bare W(110), reaction [C4H9S]* + Hf(MeCp)2Me(OMe) → Me* + [C4H9S]Hf(MeCp)2(OMe) (Hf(MeCp)2Me(OMe) = methoxo(methyl)bis(methylcyclopentadienyl)hafnium) at a full inhibitor layer of butanethiol (bound by BuSH → C4H9S* + ½ H2; 6.1 per nm²), 1.48 nm² cell by r²SCAN+rVV10 (remark: not checked against measurements; an inhibitor lifts off the surface, over an unknown barrier; from a constrained structure, not a true saddle) -> transition-state energy relative to the separated reactants 8.21 eV, ΔE‡ (from the adsorbed state) 8.78 eV